Formula; Case; Functional; Remark; Result
Ti at the Σ11 (113)[1-10] symmetric tilt grain boundary in fcc Al; one solute atom per 0.93 nm²; r2SCAN; "only its sign was checked against measurements; may depend on the cell's size"; "Rice-Wang change in the work of separation per solute atom (negative if embrittling) (solute at its most stable site on either fracture surface) 0.04 eV; change in the work of separation per area (solute at its most stable site on either fracture surface) 0.01 J/m²"
Mo(O) Σ3 (112)/[1-10] symmetric tilt grain boundary, bcc Mo host with O at the boundary; 1 solute atom per 0.73 nm²; PBEsol; only its sign in r2SCAN was checked against measurements; Rice-Wang change in the work of separation per solute atom (negative if embrittling) (solute left where the cleavage finds it) -2.47 eV